DFT results

amorphous SiO2 with 4.1 OH per nm², reaction O-H* + O-Fe(iPr-amd)* → (O)2Fe* + HiPr-amd (later ligand exchange; following O-H* + Fe(iPr-amd)2 → O-Fe(iPr-amd)* + HiPr-amd; the grafted Fe is bonded to one O of the surface; iPr-amd = N,N'-diisopropylacetamidinato), 1.45 nm² cell; transition-state theory on r²SCAN+rVV10 (remark: this method missed its lab check on barriers; a lower path may exist; may be largely strain; one patch of a glass that a learned potential made; the products lie above the transition state); log₁₀ of the first-order rate constant for barrier crossing at 100 °C, in s⁻¹ 10.3; log₁₀ of the first-order rate constant for barrier crossing at 200 °C, in s⁻¹ 10.8; log₁₀ of the first-order rate constant for barrier crossing at 300 °C, in s⁻¹ 11.1; log₁₀ of the first-order rate constant for barrier crossing at 400 °C, in s⁻¹ 11.4